First-principles data

Ti<sub>3</sub>NbSi<sub>2</sub>Ge<sub>2</sub> in Pm, gallium atom occupying a silicon lattice site (site 1 of 2), 1 in 8
functional: r2SCAN+rVV10
N(E) within ~0.4 eV of E<sub>F</sub>: 0.527 states/eV per atom

Zn<sub>3</sub>Li in P6<sub>3</sub>/mmc, neutral lithium vacancy defect, 24-atom cell
functional: PBE
remark: doubtful
N(E) within ~0.4 eV of E<sub>F</sub>: 0.249 states/eV per atom

K2NiF4-type RuBa<sub>2</sub>O<sub>4</sub> in I4/mmm, (001) slab, 20.4 Å film
functional: MACE-MPA-0 (machine-learned potential)
specific surface energy: 0.3 J m⁻²

Ge<sub>8</sub>SSe<sub>5</sub>Te<sub>2</sub> in Pm
functional: rev-vdW-DF2
cell parameter a: 8.815 Å
lattice constant b: 3.952 Å
unit-cell edge length c: 12.00 Å
mass density: 5.386 g cm⁻³
nearest-neighbor distance averaged over all atoms: 2.587 Å
lattice angle β of the conventional cell: 111.3 °

cinnabar CdTe in P3121, (10-10) surface, 9.1 Å film
functional: PBE
EA: 4.3 eV
experimental value: CdTe (F-43m): electron affinity 4.5 eV (300 K)

L12 Rh<sub>3</sub>Hf, (111) slab, 6.8 Å film
functional: PBE
N(E) within ~0.2 eV of E<sub>F</sub>: 1.169 states/eV per atom

AlNbO4 in Pnc2, (010) surface, 4.6 Å film
functional: HSEsol
computed band gap: 5.5 eV

AlN in Fm-3m, (110) surface, 5.7 Å film
functional: PBEsol
EA: 3.9 eV
experimental value: AlN (P63mc): electron affinity 1.9 eV